DFT results

With DFT-LDA, we obtain for Zn₈Te₃Se₅ in #8 (remark: doubtful: it includes the strain energy of another functional's geometry) an energy of mixing from ZnTe and ZnSe in the R-3m structure of 8.509 meV/atom.